Computed values

ZrNi2SiGe in I4mm | r²SCAN | calculated VBM–CBM gap 0.00 eV
Sc5GaTe4 in I4/m, at a pressure of 1 GPa | PET-OMat-S (machine-learned potential) | average volume per atom 24.6 Å³ per atom
TiCo4Ni in F-43m | r²SCAN (remark: doubtful) | net magnetization 1.05 μB/atom
Ti2PtNiSi2 in R3m, [11-20] axis strained uniaxially by +2.4% | BLYP | strain energy 5.045 meV/atom | axial stress under uniaxial loading (tensile positive) 4.222 GPa